Calculations on CaZnOSe (Pnma) with DFT-r2SCAN yield a m_h* (∥ b) of 0.20 m_0, a m*_h,∥c of 1.7 m_0 and a hole effective mass along the a axis of 2.2 m_0.
Calculations on ScHf5 (Cm) with DFT-r2SCAN yield a principal EFG component V_zz at the Sc site of -1.64 ×10²¹ V/m², an asymmetry parameter of the electric field gradient at Sc of 0.90, a Sc NQCC (absolute value) of 8.70 MHz and a highest Sc NQR frequency of 1.70 MHz.
With DFT-r2SCAN, we obtain for SrAlB₃O₇ (Cmme) an energy offset between the first and second valence bands of 0.08 eV.
With DFT-r2SCAN, we obtain for Rh₂CuGe (Fm3̄m) a cell volume per atom of 13.1 Å^3/atom.